DFT results

r²SCAN+rVV10 predicts that polar orthorhombic (Pca21) Hf0.5Zr0.5O2 with Ba on 6.25% of the cation sites and compensating vacancies on 3.12% of the O sites (clamped to the polar phase's (001) plane at 0% biaxial strain, in its own lowest orientation, one quasi-random Hf15Zr15Ba2O62 cell) has an effective coordination number of Ba of 6.8, a mean bond length of Ba of 2.607 Å, an effective coordination number of Hf of 6.6, a mean bond length of Hf of 2.127 Å, an effective coordination number of Zr of 6.4 and a mean bond length of Zr of 2.138 Å. ωB97M-V//ωB97X-D3(BJ) predicts that Cr(C2H4)(CO)4(g) dissociating to Cr(C2H4)(CO)3(g) and CO(g) (remark: not checked against measurements; far from the other functionals) has a bond dissociation energy at 0 K of 1.50 eV. HSE06-D3(BJ)//r²SCAN+rVV10 gives the etch step (*GeH)(*Si)2Si(OH) + HBr(g) → (*GeH)(*Si)2SiBr + H2O(g) (HBr replacing OH) on Si0.5Ge0.5(100) surface with OH on the Si atom and H on the Ge atom of every dimer, on alternating sides of the dimer row (target Si bound before the step to O at 1.66 Å, Ge at 2.47 Å and two Si neighbours at 2.35 and 2.36 Å, 1.66 Å bond severed, in-plane cell area 1.22 nm²) (remark: not checked against measurements; one random arrangement of the alloy) an adsorption energy before reaction (negative if bound) of -0.48 eV, a reaction energy (from the separated reactants to the separated products) of -0.46 eV, a reaction energy (from the separated reactants to the adsorbed products, before desorption) of -0.82 eV and a desorption energy of the gaseous product of 0.35 eV. HSE06 predicts that Ga substituting for Hf neighboring an O-site vacancy in hafnium zirconate (HfZrO4) [Pc] (O position, neighbour shell 2 Hf + 1 Zr averaging 2.11 Å, spin moment 1 μB at q = 0, 0 μB at q = -1) (remark: one charge is never the lowest (negative U); one vibration describes it poorly; the host also self-traps holes; such values missed their lab check) has an emission width at 0 K (hole capture at charge -1) of 0.46 eV. r²SCAN+rVV10 predicts that the reaction C2H2(g) → C2H2* (addition to dangling bonds; one C atom bonds to each site) at two top atoms that face each other across a trough (bare Si and bare C) on 4H-SiC (11-20) surface with the remaining sites H-covered (A = 1.07 nm² per surface cell) (remark: not checked against measurements) has a reaction energy (from the separated reactants to the product) of -4.84 eV. PBEsol predicts that the band of the antisymmetric deformation of CH3 bonded to N (the lower in wavenumber of 2 such; one mode per cell) at the reacting site after the step NMe2* → MeN=CH2* + H* (earlier: NMe2 is adsorbed alone) on bare Ru(0001) (1.0 nm² cell) (remark: not checked against measurements; the product may have lower forms) has an infrared intensity (per cell, field normal to the surface) of 0.0 km/mol. TASK on r²SCAN geometries predicts that InAlP2 (P-4m2) with C on 3.12% of the In sites (3.4×10²⁰ cm⁻³) (ordered alloy, periodic array of neutral dopants, at the undoped r2SCAN lattice, site symmetry m, no spin-orbit coupling) (remark: not checked against measurements; another form is close in energy, and other methods may prefer it) has a magnetic moment per dopant of 1 μB, a magnetic moment on C of 0.40 μB and a magnetic moment on C's neighbors of 0.01 μB. r²SCAN gives the 19 O atoms (those within 4 Å of the defect) at an O vacancy with one H 3.4 Å away (charge +1; as H on metal; the missing O was bonded to 2 Ga and 1 Zn; the metals nearest to the vacant site are Ga at 1.7 Å, Ga at 2.0 Å, Zn at 2.1 Å, Ga at 3.3 Å and Zn at 3.4 Å) in amorphous Ga-Zn oxide (Ga:Zn = 2:1) (remark: not checked against measurements; a learned potential made the glass; without the cell's charged background, about 0.2 eV higher per unit of positive charge) a mean initial-state O 1s binding-energy shift (relative to the same atoms without the defect) of 0.00 eV. PBEsol + harmonic transition-state theory on rescaled r²SCAN geometries and vibrations predicts that He migration by the interstitial mechanism in Ni2Al3 [P-3m1] (in the slowest direction, along [001]) (remark: not checked against measurements) has a log10 of the diffusivity in m²/s (100 °C) of -56.3, a log10 of the diffusivity in m²/s (400 °C) of -33.3, a log10 of the diffusivity in m²/s (800 °C) of -22.7, an activation energy of diffusion (Arrhenius slope at 400 °C) of 3.82 eV and a log10 of the diffusion prefactor D0 in m²/s (400 °C) of -4.7. r²SCAN predicts that Zn in place of Ti at the (131) twin boundary in C54-phase TiSi2 (1.37 nm⁻² solute, setting a < b < c) has a shortest Zn-Si distance of 2.49 Å, a shortest Zn-Ti distance of 2.89 Å, a Bader charge of the Zn solute of 0.20 e and an expansion normal to the boundary, relative to the clean one of 0.05 Å. PBEsol + non-self-consistent spin-orbit coupling on rescaled r²SCAN geometries gives a free-standing (110) nanofilm (thickness 1.89 nm) of hafnium disilicide (HfSi2) [Cmcm] (32 atomic layers, symmetric Si termination, as-cut d_12 = 0.38 Å to the subsurface Si layer) a density of states at the Fermi level of 0.267 states/(eV atom). r²SCAN gives Pd diffusion by exchange with a vacancy in dinickel silicide (Ni2Si) [Pnma] (substitutional on the Ni site, paired with a Ni vacancy, b < a < c setting, chemical potentials limited by the elemental phases or spontaneous vacancy formation, competing compounds neglected) (remark: this method missed its lab check; diffusion in real samples may be far faster) an activation energy of diffusion with equilibrium vacancies (Ni-rich) of 2.43 eV and an activation energy of diffusion with equilibrium vacancies (Si-rich) of 1.64 eV. ωB97M-V//ωB97X-D3(BJ) predicts that the gas-phase dissociation Co(CO)(NO)(py)⁻ → Co(CO)(NO)⁻ + pyridine (py: pyridine) (remark: not checked against measurements; spin-contaminated) has a dissociation energy at 0 K of 0.66 eV. r²SCAN on HSE06 geometries gives N substituting for O neighboring S substituting for O in α-quartz silicon dioxide [P3221] (charge 0, spin 1/2, about C1 symmetry, nucleus: S with 2 Si at 2.09 Å, part of the defect, 2.78 Å from the atom with the most spin) (remark: the isotropic part lacks core polarization) an isotropic ³³S hyperfine coupling a of 37.5 MHz and an axial ³³S hyperfine coupling b (A∥ = a + 2b) of 18.9 MHz. HSE06 gives La substituting for Hf neighboring interstitial H in monoclinic hafnium dioxide (minimum-energy configuration at every charge state) (remark: it may have changed its form; not checked against measurements) a transition level above the valence band top at -2% biaxial strain in the (001) plane (0/-2) of 4.125 eV. TASK on r²SCAN geometries predicts that cubic SiC (3C, F-43m) with 3.12% of the silicon atoms replaced by beryllium (1.5×10²¹ cm⁻³) (ordered neutral dopants, r2SCAN lattice parameters of the pristine host, site symmetry 3m, spin-orbit coupling neglected) (remark: not checked against measurements; another form is close in energy, and other methods may prefer it; its carriers are neither clearly free nor bound; the valence band edge is ill-defined) has a calculated mean energy of the minority-spin impurity band in the gap (above the valence band edge) of 0.67 eV, a calculated bottom of the minority-spin impurity band in the gap (above the valence band edge) of 0.37 eV, a calculated top of the minority-spin impurity band in the gap (above the valence band edge) of 0.87 eV, a filling of the minority-spin impurity band in the gap of 0.0 %, a share on Be of the minority-spin impurity band in the gap of 5 % and a share on Be's neighbors of the minority-spin impurity band in the gap of 47 %.